Computed values

[DFT (r2SCAN)] V2CuS4 [Imm2]: mean atomic volume = 18.2 Å^3/atom
[DFT (r2SCAN)] Al2S2Te [I41md]: mean atomic volume = 25.8 Å^3/atom
[DFT-PBEsol] MgCu2GeSe4 [I-42m]: wavenumber of the lowest-lying optical phonon at the Brillouin zone centre (negative if imaginary) = 52.32 cm-1
[DFT (r2SCAN)] CaSn2 [P-3m1], uniaxial strain ∥ [11-20]: +4.5%: mean atomic volume = 30.7 Å^3/atom
[rVV10] Ti2S2SeTe [P3m1]: wavenumber of the lowest-lying optical phonon at the Brillouin zone centre (negative if imaginary) = 31.18 cm-1
[DFT (r2SCAN)] CuPN2 [I-42d], uniaxial strain ∥ [001]: +0.8% (remark: without LO-TO splitting): highest optical phonon frequency at Γ = 1022 cm-1
[PBEsol+SOC] iron dinitride [Pnnm]: net spin moment = 0.02 μB/atom
[DFT-PBEsol] cubic perovskite barium tin oxide: Poisson's ratio (Hill) = 0.237, polycrystalline P-wave velocity = 6.240 km/s, vt (polycrystal) = 3.661 km/s, θD from elastic constants = 500.9 K [expt.: Poisson's ratio = 0.22 (cubic, ceramic, 298 K, about 95% dense, derived from measured E and G), longitudinal speed of sound = 6373 m/s, or 6.373 km/s (cubic, ceramic, ultrasonic pulse-echo), transverse speed of sound = 3814 m/s (ceramic, 95% dense, ultrasonic pulse-echo), Debye temperature = 522 K (cubic, ceramic, from elastic constants, about 95% dense, ultrasonic pulse-echo)]
[PET-OMat-S (machine-learned potential)] Ni2Si3 [P63/mmc]: mean atomic volume = 13.1 Å^3/atom
[hybrid DFT (HSE06)] VPdSi [P63mc], on the lattice of VCoSi: density of states within about 0.2 eV of the Fermi energy = 0.544 states/eV per atom
[PET-OMAD-S (machine-learned potential)] LiZrRuBi [F-43m] (remark: without LO-TO splitting): highest optical phonon frequency at Γ = 354 cm-1
[PET-OMAD-S (machine-learned potential)] sodium bismuth sulfide [R3m]: arithmetic mean of the Voigt and Reuss shear moduli = 16.65 GPa, aggregate Young's modulus Y (VRH) = 43.88 GPa, stiffness matrix element C11 = 78.33 GPa, stiffness matrix element C12 = 25.62 GPa, stiffness matrix element C13 = 19.72 GPa, stiffness matrix element C33 = 74.15 GPa